DFT results

monoclinic BaRh$_2$Si$_9$(021) (C2/c, #15), top layer Ba (out of BaRh), then Si, Rh (out of BaRh) and Si by r²SCAN -> surface energy 1.21 J/m2